Computed values

Q: What does r2SCAN+rVV10 give for cubic Ca6LaTe8 (Fm-3m, cubic)?
A: The unscreened Drude plasma frequency ħω_p is 1.44 eV, the lowest plasmon energy is 14.05 eV, the solar absorptance α_s (opaque) is 80 %, the visible transmittance T_vis at a film thickness of 10 nm is 88 % and the average interband dielectric loss factor ε″ over the 800–2500 nm band is 3.2.

Task: estimate the r2SCAN result for cubic RhInSn (F-43m, cubic).
Answer: unscreened Drude plasma frequency ħω_p 7.22 eV, lowest plasmon energy 13.54 eV, −ε_1/ε_2 at 633 nm 0.02, solar absorptance α_s (opaque) 34 %, visible transmittance T_vis at a film thickness of 10 nm 38 % and average interband dielectric loss factor ε″ over the 800–2500 nm band 11